First-principles data

r2SCAN+D3(BJ)-ATM run on ordered YInSe₂.₅S₀.₅ [Cm], -3% strain applied along the [001] axis finished: energy relative to the unstrained structure = 4.664 meV atom⁻¹, uniaxial stress (tension positive) = -1.687 GPa
PET-OMat-S (machine-learned potential) run on Cu₃SbS₄ [P-43m], +2.4% strain applied along the [111] axis finished: energy relative to the unstrained structure = 2.762 meV atom⁻¹, uniaxial stress (tension positive) = 1.869 GPa
DFT-LDA run on Pb5SSe3Te [I4mm], -2.25% uniaxial strain along [001], other dimensions held finished: energy relative to the unstrained structure = 6.301 meV atom⁻¹, uniaxial stress (tension positive) = -3.451 GPa
r²SCAN run on Al₂SrTe₄ [P4/nbm], -3% (110) biaxial strain, out-of-plane dimension fixed finished: energy relative to the unstrained structure = 15.17 meV atom⁻¹, mean in-plane stress σ_∥ (positive = tensile) = -2.587 GPa
r²SCAN run on Si2N2O [Cmc21], +4.5% biaxial strain in the (001) plane, other dimensions held finished: energy relative to the unstrained structure = 60.40 meV atom⁻¹, mean in-plane stress σ_∥ (positive = tensile) = 17.98 GPa
GGA-PBEsol run on PtHfSr₂O₆ [C2/m], (001) plane strained biaxially by -1.5% finished: energy relative to the unstrained structure = 4.387 meV atom⁻¹, mean in-plane stress σ_∥ (positive = tensile) = -3.693 GPa
r2SCAN+SOC run on AlAgTe₂ [I-42d], -1.6% strain applied along the [110] axis finished: energy relative to the unstrained structure = 1.184 meV atom⁻¹, uniaxial stress (tension positive) = -0.771 GPa
SevenNet-0+D3(BJ) (machine-learned potential) run on HfPtS4 [P-3m1], +2% biaxial strain in the (0001) plane, other dimensions held finished: energy relative to the unstrained structure = 8.053 meV atom⁻¹, mean in-plane stress σ_∥ (positive = tensile) = 3.260 GPa
GGA-PBEsol run on Zn₃CaSeTe₃ [R3m], (0001) plane strained biaxially by -0.8% finished: energy relative to the unstrained structure = 0.987 meV atom⁻¹, mean in-plane stress σ_∥ (positive = tensile) = -0.676 GPa
r²SCAN run on In₂CaO₄ [Cmcm], (100) plane strained biaxially by +1% finished: energy relative to the unstrained structure = 2.568 meV atom⁻¹, mean in-plane stress σ_∥ (positive = tensile) = 3.215 GPa
r2SCAN+rVV10 run on rhombohedral BaTiO3 [R3m], +0.8% biaxial strain in the (0001) plane finished: energy relative to the unstrained structure = 1.719 meV atom⁻¹, mean in-plane stress σ_∥ (positive = tensile) = 2.623 GPa
PET-OMat-S (machine-learned potential) run on SnGe₂ [P-3m1], (0001) plane strained biaxially by +1% finished: energy relative to the unstrained structure = 1.967 meV atom⁻¹, mean in-plane stress σ_∥ (positive = tensile) = 1.106 GPa